harmonic transition-state theory on optB88-vdW//rev-vdW-DF2 predicts that the reaction cyclo[C(C(C)(CH3))CHCHC(C)CHCH]* + O* → cyclo[C(C(C)(CH3))CHCC(C)CHCH]* + OH* on Ru(10-11) (remark: the same calculation in rev-vdW-DF2 missed its lab check on barriers) has a 200 °C forward rate constant per site at unit coverages, log10(k/s⁻¹) of -3.3, a 300 °C forward rate constant per site at unit coverages, log10(k/s⁻¹) of -0.4, a 400 °C forward rate constant per site at unit coverages, log10(k/s⁻¹) of 1.6 and a log10 of the backward rate constant in site⁻¹ s⁻¹ at 300 °C and unit coverages of 5.4.
harmonic transition-state theory on r²SCAN+rVV10//rev-vdW-DF2 predicts that the reaction CH2C(O)CHC(CH2)O* + O* → CH2C(O)CHC(CH)O* + OH* on Mo(321) (remark: the same calculation in rev-vdW-DF2 missed its lab check on barriers) has a 200 °C forward rate constant per site at unit coverages, log10(k/s⁻¹) of 0.5, a 300 °C forward rate constant per site at unit coverages, log10(k/s⁻¹) of 2.7, a 400 °C forward rate constant per site at unit coverages, log10(k/s⁻¹) of 4.3 and a log10 of the backward rate constant in site⁻¹ s⁻¹ at 300 °C and unit coverages of 2.2.